Computed values

a 4-atom Ru cluster on Ag(111), lowest form found, unreacted with the surface / DFT (PBEsol) (remark: the same calculation in r2SCAN+rVV10 missed its lab check; its magnetic state differs between methods) / cluster binding energy per atom vs. separated adatoms on the surface (positive = bound): 2.14 eV / E_(N−1) + E1 − EN (adsorbed clusters and isolated adatom): 3.32 eV / energy per atom above the bulk-metal reference: 2.58 eV / per-atom atomisation energy of the adsorbed cluster into gas-phase atoms, leaving the clean slab: 5.18 eV / energy to split into supported clusters of 2 and 2 atoms: 3.59 eV